DFT results

triclinic Rb₂PbHfSe₄ (P-1, triclinic) (P-1 order) was studied in r²SCAN, where its energy relative to the ordered P2/m structure equals -29.72 meV/atom.
tetragonal CoCuAl (I4mm, tetragonal) (+0.75% uniaxial strain along [100]) was studied in r²SCAN, where its density of states within about 0.2 eV of the Fermi energy equals 0.428 states/eV per atom and its average electron speed at the Fermi level equals 4.393 10⁵ m/s.
Co5Cu2Al7 (Cmmm) was studied in PET-OMat-S (machine-learned potential), where its softest optical mode frequency at q = 0 (negative if unstable) equals 13.76 cm-1.
Within rSCAN, a freestanding sheet of Tl₃Ga₃Se₄Te₂ (remark: doubtful: it includes the strain energy of another functional's geometry) is found to have an E_f of -0.39 eV/atom.